DFT results

compound & space group & theory & remark & formation energy from the elements [eV/atom] \\
\hline
AlPdCuZr & F-43m & mBEEF & - & -0.7 \\
PtSrSi2 & R-3m & r²SCAN & - & -0.8 \\
Cd6SSeTe4 & P3m1 & PET-MAD-S 1.6 (machine-learned potential) & - & -0.6 \\
SnCu4Co & F-43m & GGA-PBEsol & not the ground state & 0.2 \\
Ca2STe & R3m & DFT-LDA & - & -1.6 \\
Hf6Se5S & P-62m & r²SCAN & - & -1.3 \\
ZrNiCuAl & P-6m2 & optB88-vdW & - & -0.5 \\
ScGa2N3 & Cmc21 & r²SCAN & - & -1.0 \\